Zr-Ru-Co-Al compound ZrRuCoAl [Imm2] / PET-OMat-S (machine-learned potential) / B0 178 GPa
Hf-Zn-Ga compound HfZn3Ga3 [R-3m] / PBEsol / B0 89 GPa